MgZn2S2Te in Imm2 | PET-OMAD-S (machine-learned potential) | bulk elastic modulus: 58 GPa
rhombohedral CaP2Ta in No. 166 | PET-OMAD-S (machine-learned potential) | bulk elastic modulus: 102 GPa
Ti2NbMoN4 in P-6m2 | PBEsol | bulk elastic modulus: 318 GPa
tetragonal AlBTaTi2 in No. 123 | HSE06 | bulk elastic modulus: 164 GPa
monoclinic Cs4F5Rb in No. 12 | PET-MAD-S 1.6 (machine-learned potential) | bulk elastic modulus: 24 GPa
monoclinic As3Ga2In3P2 in No. 5 | PET-MAD-S 1.6 (machine-learned potential) | bulk elastic modulus: 62 GPa
rhombohedral S2Te5Zn7 in No. 160 | PET-MAD-S 1.6 (machine-learned potential) | bulk elastic modulus: 53 GPa
monoclinic CaMgRa2Se4 in No. 10 | PBEsol | bulk elastic modulus: 45 GPa